{"formula": "orthorhombic Cr1 Ni1 P1", "sg": "#62", "case": "dilute solid solution of copper", "xc": "r2SCAN", "remark": "it replaces Cr", "ΔH_sol at saturation [eV]": 0.13, "volume difference relative to the pure host [Å³ per solute atom]": -1.3}
{"formula": "monoclinic C12H16CuN4O4(010)", "sg": "#14", "case": "top layer a half-occupied layer of H, then H, H, H, O, CO, C, C2H3, C, N, CuC2H2N2, N, C, C2H3, C, CO, O, H, H, H, 2 H and H, from the bulk band edges", "xc": "r2SCAN+rVV10", "electron affinity χ [eV]": 3.27}
{"formula": "monoclinic ZrO2", "case": "Ge_Zr–Hf_Zr pair", "xc": "HSE06", "remark": "shallow levels aren't counted", "most positive stable charge state [e]": 1, "lowest stable charge state q_min [e]": -2}
{"formula": "B1 N1", "case": "zirconium interstitial migration, zinc-blende, q = +2", "xc": "RPA+ on HSE06's orbitals", "remark": "this method missed its lab check", "migration barrier in all three dimensions [eV]": 3.58}
{"formula": "HfO2", "sg": "Pca21", "case": "Ta on Hf's site next to Y on Hf's site", "xc": "r2SCAN", "remark": "some electrons of Ta_Hf–Y_Hf(-5) may be the host's own; Ta_Hf–Y_Hf(-5) may not be converged; some electrons of Ta_Hf–Y_Hf(-6) may be the host's own; Ta_Hf–Y_Hf(-6) may not be converged", "transition level ε(5-/6-) measured from the VBM [eV]": 4.84}
{"formula": "Ge0.622Mg0.378Te", "sg": "#160", "case": "statistically disordered mixed crystal", "xc": "r2SCAN+rVV10", "ΔE_f [eV per atom]": -0.38}
{"formula": "monoclinic B10 H4 K4 O19", "sg": "#15", "case": "Pm_K, site (0.22, 0.39, 0.35), multiplicity 8, Wyckoff letter f", "xc": "r2SCAN with HSE06 band edges", "remark": "4f levels left out", "transition level ε(-/2-) measured from the VBM [eV]": 6.32, "transition level ε(-/2-) measured down from the CBM [eV]": 0.69}
{"formula": "monoclinic B1 Na1 O8 S2", "sg": "#13", "case": "V_O, 4g site at (0.33, 0.34, 0.81), under growth conditions most favorable to the defect", "xc": "r2SCAN with HSE06 band edges", "remark": "further charges may be stable", "formation energy at the VBM for charge state +2 [eV]": -2.58, "formation energy at the VBM for charge state +1 [eV]": -0.43, "formation energy at the VBM for charge state 0 [eV]": 1.51}
{"formula": "Zr5Si4", "sg": "P41212", "case": "dilute Ga solute", "xc": "r2SCAN", "remark": "it replaces Si; with a chemical potential of -1.24 eV for the replaced atom", "heat of solution ΔH_sol from the pure element [eV]": -0.59}
{"formula": "orthorhombic Cr2 Ge5 Ti4", "sg": "#72", "case": "V_Cr×, chromium-rich environment", "xc": "r2SCAN", "E_f (unrelaxed) [eV]": 1.02, "net magnetic moment change Δμ [μB]": 2.5}
{"formula": "monoclinic Pt2 Si1 Sn1 Ti2", "sg": "#6", "case": "N_Si, position 1a, x/a = 0.25, y/b = 0, z/c = 0.24", "xc": "HSE06", "transition level ε(0/-) measured from the VBM [eV]": 0.50, "transition level ε(0/-) measured down from the CBM [eV]": 0.93, "transition level ε(-/2-) measured from the VBM [eV]": 0.68, "transition level ε(-/2-) measured down from the CBM [eV]": 0.75, "transition level ε(2-/3-) measured from the VBM [eV]": 1.10, "transition level ε(2-/3-) measured down from the CBM [eV]": 0.33}
{"formula": "monoclinic Au1 Sb1 Se1", "sg": "#7", "xc": "r2SCAN+rVV10", "layer thickness between outermost atomic planes [Å]": 1.86, "repeat distance per layer in the bulk [Å]": 4.18, "d_min (interlayer, atom to atom) [Å]": 3.32}
{"formula": "hexagonal Er1 Mg1 Pd1(11-20)", "sg": "#189", "case": "top layer a half-occupied layer of Mg, then 2 Er", "xc": "r2SCAN", "work function Φ [eV]": 2.99}
{"formula": "BaCuScTe2Se", "sg": "Cmcm", "case": "La on Ba's site, in the growth that favours it most", "xc": "r2SCAN+rVV10 with HSE06 band edges", "remark": "further charges may be stable", "formation energy at the VBM for charge state +1 [eV]": 0.00, "formation energy at the VBM for charge state 0 [eV]": 1.00}
{"formula": "rhombohedral Al6 C3 N2", "sg": "#166", "case": "V_N, at the allowed chemical potentials that minimize its formation energy", "xc": "r2SCAN with HSE06 band edges", "remark": "further charges may be stable", "formation energy at the VBM for charge state +1 [eV]": 0.90}
{"formula": "orthorhombic O5 Pr2 Ti1(001)", "sg": "#62", "case": "top layer O, then Pr, from the bulk band edges", "xc": "r2SCAN", "remark": "4f levels left out", "ionization potential (IP) [eV]": 5.49}